According to revTPSS, PbBrF (space group P4/nmm) has a lattice parameter a of 4.192 Å and a c of 7.577 Å. In the lab, PbBrF (P4/nmm) shows a = 4.188, c = 7.605 Å (tetragonal).